Simulation summary

With the Bethe-Salpeter equation for an X-ray absorption spectrum (on r2SCAN's bands), we obtain for tetragonal CdSiP2 [I-42d] a cross-section at the first peak of the P K edge by the Bethe-Salpeter equation of 0.27 Mb.

With the Bethe-Salpeter equation for an X-ray absorption spectrum (on r2SCAN's bands), we obtain for Mg3Ga2P4 [C2/c] (remark: at one of P's 2 sites) a cross-section at the first peak of the P K edge by the Bethe-Salpeter equation of 0.24 Mb.

With the Bethe-Salpeter equation for an X-ray absorption spectrum (on r2SCAN's bands), we obtain for rhombohedral CdGa4P4S [R3m] (remark: at one of P's 4 sites) a cross-section at the first peak of the P K edge by the Bethe-Salpeter equation of 0.33 Mb.

Calculations on ZnGe(PO4)2 [C2/m] with the Bethe-Salpeter equation for an X-ray absorption spectrum (on r2SCAN's bands) yield a cross-section at the first peak of the P K edge by the Bethe-Salpeter equation of 0.86 Mb.

With the Bethe-Salpeter equation for an X-ray absorption spectrum (on r2SCAN's bands), we obtain for monoclinic Zn3(PO4)2 [C2/c] a cross-section at the first peak of the P K edge by the Bethe-Salpeter equation of 0.73 Mb.

With the Bethe-Salpeter equation for an X-ray absorption spectrum (on r2SCAN's bands), we obtain for orthorhombic LiP5 [Pna2_1] (remark: at one of P's 5 sites) a cross-section at the first peak of the P K edge by the Bethe-Salpeter equation of 0.46 Mb.

With the Bethe-Salpeter equation for an X-ray absorption spectrum (on r2SCAN's bands), we obtain for K2BaCdP2 [Pmc21] (remark: at one of P's 2 sites) a cross-section at the first peak of the P K edge by the Bethe-Salpeter equation of 0.25 Mb.

Calculations on triclinic IrP3O9 [P-1] with the Bethe-Salpeter equation for an X-ray absorption spectrum (on r2SCAN's bands) yield a cross-section at the first peak of the P K edge by the Bethe-Salpeter equation of 0.86 Mb.

With the Bethe-Salpeter equation for an X-ray absorption spectrum (on r2SCAN's bands), we obtain for Zr2O(PO4)2 [Cmce] a cross-section at the first peak of the P K edge by the Bethe-Salpeter equation of 0.28 Mb.